Computed values

formula, space group, method, net moment [μB/atom]
Sc6AuBi2, No. 189, DFT (r2SCAN), 0.60
Ti2V2W3, No. 166, DFT (r2SCAN), 0.46
VMn2Co, No. 123, DFT (r2SCAN), 1.23
CoIrPt, No. 107, DFT (r2SCAN), 0.00